At the transition-state theory on HSE06-D3(BJ)//r2SCAN+rVV10 (no better than guessing on published processes) level, the initial uptake of MoO2Cl2 after the inhibitor butanethiol (100 Pa; a layer with a one-molecule gap in each cell wherever it stays) on Si(110), with one H on each top Si atom versus amorphous HfO2 with 6.7 OH per nm² (p_precursor = 10 Pa) (remark: r2SCAN+rVV10 missed its lab check on sticking probabilities; first steps on ideal surfaces, not a film's selectivity; one patch of a glass that a learned potential made; this approach missed its lab check on selectivity; uptake on H-terminated Si(110) is rough) shows a log10 of the uptake rate on H-terminated Si(110) over that on HfO2 (250 °C) of -7.5 and a log10 of the uptake rate on H-terminated Si(110) over that on HfO2 (400 °C) of -6.7.